Computed values

## non-crystalline sp² BN, reaction B-N + NH3 → B-NH2 + H-N of one molecule with one B-N bond, at one 1.51 Å bond picked for a low transition state and for a low product, with the attacked B bonded to 3 N, and the leaving N to 3 B at angles of 105° and 135° to the bond, in the product
r²SCAN+rVV10 results
remark: the glass is a bond-switching model
B(attacked)–N(leaving) distance: 3.21 Å
distance from the molecule-derived N to the attacked B site: 1.40 Å
N(molecule)–H(transferred) distance: 3.86 Å
interatomic distance between the departing N and the migrating H: 1.01 Å